phonons at Γ and the response to a field (r2SCAN+rVV10) gives BaIn4Se7 (Pmn21, #31) an ε_static as supplied to AMSET of 14.9 and an effective polar optical phonon energy ħω_po of 14 meV.